Computed values

Crystal, Symmetry, System, Functional, Remark, Result
(110) face of bare molybdenum, -, "ordered monolayer of the phosphonic acid C6H2F5O3P (R-PO(OH)2 → RPO3H* + ½ H2, R = pentafluorophenyl), 2.86 molecules per square nanometre, with 1 in the computational cell", r²SCAN+rVV10 on rev-vdW-DF2 geometries, this kind of calculation missed its lab check; such changes were mostly too negative, ΔΦ -0.87 eV
amorphous InGaZnO4 (cooled at 3 K/ps), -, "Ga atom (neighbours O at 1.82, 1.84, 1.88 and 1.89 Å; nearest metal Zn at 3.11 Å; 2.24 Å from the defect) at interstitial H (charge +1; as a hydroxyl; nearest metals Ga at 2.2 Å, Zn at 2.4 Å, Zn at 2.4 Å, Zn at 2.5 Å and In at 2.7 Å)", LAK on r²SCAN geometries, such values missed their lab check; a learned potential made the glass, NQCC C_Q for Ga-71 16.2 MHz; electric-field-gradient (EFG) asymmetry η 0.39
protolytic ligand substitution of RhF6(g) with HN(CH3)2(g) that produces Rh(N(CH3)2)F5(g) and releases HF(g), -, -, PBE0-D3(BJ)//ωB97X-D3(BJ), the same calculation in ωB97M-V missed its lab check on transition metals' reaction enthalpies; spin-contaminated, enthalpy change of the reaction at 298 K -270.1 kJ/mol
intermediate on the gas-phase potential energy surface for IrCl(CO)3 + SiHCl3 → Ir(SiCl3)(CO)3 + HCl, -, "on the singlet surface, with no reacting bonds present except the existing Ir–Cl and the new Ir–Si", ωB97X-D3(BJ), -, scissile Ir–Cl bond distance 2.43 Å; Mayer bond index of the Ir-Cl bond that the reaction cleaves 0.65; scissile H–Si bond distance 2.70 Å; Mayer bond index of the H-Si bond that the reaction cleaves 0.05; Ir–Si distance (bond formed in the reaction) 2.34 Å; MBO(Ir–Si) for the bond formed during the reaction 0.80
wurtzite gallium mononitride, P63mc, "pair made of a native Ga interstitial and substitutional P on the N site (Ga_i–P_N), total spin moment of 0 μB in the +3 charge state and 1 μB in the +2 charge state, with a metastable structure in the +3 charge state", HISS, "one charge is never the lowest (negative U); such barriers missed their lab check, and real ones can be far lower", "classical barrier to electron trapping by the defect in charge state +3, from configuration-coordinate curves 0.89 eV; Marcus barrier height for electron trapping at the defect with charge +3 0.26 eV; hole capture barrier E_b (classical, CCD, initial charge state q = +2) 0.69 eV; non-radiative hole-capture barrier by Marcus theory, starting from charge state +2 0.47 eV"
rutile tin(IV) oxide, -, "pair made of substitutional Zn on the Sn site and substitutional N on the O site (Zn_Sn–N_O), charge +2, spin 1/2, about C1 symmetry, nucleus: Sn with 6 O at 1.99 to 2.26 Å, 3.17 Å from the atom with the most spin", DD-PBE0 on HSE06 geometries, the isotropic part lacks core polarization, Fermi contact term of the ¹¹⁹Sn hyperfine interaction -174 MHz; ¹¹⁹Sn dipolar hyperfine coupling T (A∥ = a_iso + 2T) -16.5 MHz
am-HfO2 with a surface OH concentration of 6.7 per nm², -, "surface O atom (bonded to Hf, and to Nb of the adsorbate; accepting an H bond from O; level with the adsorbate-free surface's top heavy atom) beside intact adsorbed NbCl5, surface coverage 0.84 nm⁻²", r²SCAN ΔSCF on r²SCAN+rVV10 geometries, "its lab check passed, but had no case like this; one small patch, and a learned potential made the glass; a bond of the surface opens", "E_B(O 1s) (adsorbate-free surface E_vac = 0, calibrated to one experimental line) 535.06 eV; binding energy offset of the oxygen 1s photoemission peak from the substrate's own peak 0.71 eV; initial-state contribution to the O 1s core-level shift relative to the substrate peak 0.79 eV; ΔBE_final(O 1s) vs. substrate peak -0.08 eV"
bixbyite diindium trioxide, -, "substitutional N on the O site (N_O), C1-symmetric defect with net charge +3", RPBE at r²SCAN's lattice, -, N–O bond length at the defect 1.282 Å